With r2SCAN, we obtain for B2Al3N3P2 (space group R3m) a mass per unit volume of 3.020 g/cm3, a mean distance to the closest neighbouring atom of 1.834 Å, an a-axis length of 3.133 Å, a c-axis lattice parameter of 40.07 Å and an average distance from the B site to the atoms in its nearest-neighbour shell of 1.802 Å.